{"formula": "In₄Se₃S", "sg": "No. 156", "xc": "DFT-PBE", "calculated energy gap [eV]": 0.52}
{"formula": "V₂NbTa₂C₅", "sg": "No. 8", "case": "+2.4% shear strain between [100] and [010]", "xc": "DFT-PBE", "nearest-neighbor distance averaged over all atoms [Å]": 2.114, "shortest Ta–X distance (X in the first shell) [Å]": 2.102, "maximum distance from Ta to its first-shell neighbors [Å]": 2.316}